(0001) MgZrO3 surface (#148), on: cation by r2SCAN meta-GGA => adsorption energy for H2O bound to a cationic metal or metalloid centre -0.97 eV, adsorption energy for NH3 bound to a cationic metal or metalloid centre -1.05 eV, cation-site adsorption energy of H2O relative to that of NH3 0.08 eV